According to HSE06, monoclinic ordered Nb₂In₀.₅Ga₀.₅ (space group C2/m) has a calculated band gap of 0.00 eV. At the r2SCAN level, tetragonal yttrium hafnium niobium germanide YHfNb₂Ge₂ (space group P4mm) shows an electron-phonon resistivity at 300 K of 39.8 μΩ·cm. At the HSE06 level, černýite (Cu₂CdSnS₄) (-1.2% uniaxial strain parallel to [001]) shows a calculated band gap of 1.16 eV. Experimentally, unstrained Cu2CdSnS4 (I-42m) has a band gap of 1.41 eV. At the r²SCAN+rVV10 level, hexagonal gold indium antimonide Au₃InSb (space group P6̄m2) shows a volume per atom of 21.9 Å3/atom. At the r2SCAN level, orthorhombic ordered Hf₀.₅Zr₀.₅O₂ (space group Pmn2₁) (+1.5% uniaxial strain parallel to [100]) (remark: without LO-TO splitting) shows a top zone-centre optical mode of 695 cm-1. At the EAM (force field) level, delta-Pd2Al3 (space group P-3m1) (+2% biaxial strain in the (11-20) plane, other dimensions held) (remark: without LO-TO splitting) shows a top zone-centre optical mode of 282 cm-1. At the PET-OMAD-S (machine-learned potential) level, trigonal SnGe₂STe₂ (space group P3m1) shows a bulk modulus B of 40 GPa. According to SevenNet-0 (machine-learned potential), monoclinic CaGe₂O₅ has a lowest zone-center optical phonon frequency (negative if imaginary) of 78.87 cm-1.